Computed values

At the PBEsol level, MgTiN2 in R-3m (at 3 GPa) shows an average volume per atom of 9.5 Å^3/atom.
According to LDA, TaVPt₂Al₂ in P4̄m2, No. 115 has a K_0 of 185 GPa.
According to HSE06, WNi₆Zn in P4/mmm, No. 123 (+2% (001) biaxial strain, out-of-plane dimension fixed) has a calculated band gap of 0.00 eV.
At the PBEsol level, MgPbSn2Te4 in P2/m (remark: without LO-TO splitting) shows a top zone-centre optical mode of 166 1/cm.